{"formula": "W(110)-(2×1)-O (θ = 1/2, 3-fold hollow sites)", "case": "Mo atom (in F5Mo; bonded to 5 F, and to O of the surface) of reacted MoF6 (split into F5Mo (on O and W) and F (on W)), areal coverage of 0.88 per square nanometer", "xc": "PBEsol ΔSCF on r2SCAN+rVV10 geometries", "remark": "not checked against measurements; other products may be lower; less sure for a transition metal in a compound", "XPS chemical shift of Mo 3d5/2 vs. Mo bonded to 6 F in MoF₆(g) (adsorbate-free surface work function added) [eV]": -7.45}